{"compound": "Zr4Ni4LiAg", "space_group": "P4/m", "method": "LDA", "remark": "doubtful: it includes the strain energy of another functional's geometry", "mixing enthalpy with respect to P4/mbm Zr2Ni2Ag and P4/mbm Zr2Ni2Li [meV per atom]": -4.067}